monoclinic GaAl₆As₇ (Cm), neutral v_As center (site 6 of 7), supercell size: 42 atoms, reference: pure elements / PBEsol (remark: doubtful: it includes the strain energy of another functional's geometry) / formation enthalpy 4.07 eV
trigonal Ba₃SrTaNbO₉ (P3m1) / PBE / calculated band-gap energy 3.15 eV
trigonal lanthanum yttrium oxide (LaYO₃) (P3m1), (11-20) facet, 7.6 Å thick / LDA (remark: doubtful: it includes the strain energy of another functional's geometry) / surface energy σ 1.31 J m-2
θ-Al2O3 (C2/m), (100) surface, 22.9 Å film / PBEsol / average nearest-neighbour interatomic distance 1.791 angstrom / film thickness measured between the outermost atomic centers 21.08 angstrom / closest atom–atom distance 1.752 angstrom
monoclinic TaMoSe₄ (Cm) / LDA (remark: doubtful: it includes the strain energy of another functional's geometry) / formation energy from the elements -0.76 eV/atom
rhombohedral ordered HfNCl₀.₅Br₀.₅ (R3m) / LDA / formation energy from the elements -2.35 eV/atom
rock-salt VC (Fm-3m) / optB88-vdW / mean density of states in a window of roughly ±0.4 eV centred on E_F 0.575 states/eV per atom
orthorhombic ordered In₀.₂₅Ga₀.₂₅Al₀.₅Sb (P222), Cd_Al center (6-fold site), substituted fraction x = 1/8 / PBEsol / mean density of states in a window of roughly ±0.4 eV centred on E_F 0.373 states/eV per atom
LiGaS2 (Pna21), (010) surface, 3.9 Å film / optB88-vdW / electron affinity 3.75 eV
wurtzite cadmium selenide, (10-10) facet, 11.2 Å thick / PBEsol / average nearest-neighbour interatomic distance 2.585 angstrom / film thickness measured between the outermost atomic centers 9.194 angstrom / closest atom–atom distance 2.519 angstrom
tetragonal lithium nitride hydride (Li₄NH) (I4₁/a), (0 0 1) facet, 4.9 Å thick / WC / calculated smallest valence-to-conduction band gap at the same k-point 1.197 eV
rhombohedral ordered Hg₀.₅Mg₀.₅Se₀.₅Te₀.₅ (R3m), (11-20) facet, 13.5 Å thick / r²SCAN+D4 / electron affinity 4.18 eV
CdI2-type MgI2 (P-3m1), sheet, 1 layer / rVV10 / ionization potential 6.49 eV
monoclinic TiSnSSe₃ (Cm) / LDA / bulk elastic modulus 41 GPa
orthorhombic ordered Sn₀.₂₅Ge₀.₂₅Si₀.₅O₂ (Cmm2), neutral v_O center (next to 1 Ge, 1 Si and 1 Sn), supercell size: 24 atoms, reference: pure elements / PBEsol / formation enthalpy 4.52 eV
orthorhombic calcium diantimonide (CaSb₂) (Cmcm), (1 0 0) facet, 4.6 Å thick / PBE (remark: doubtful: it includes the strain energy of another functional's geometry) / surface energy σ 0.50 J m-2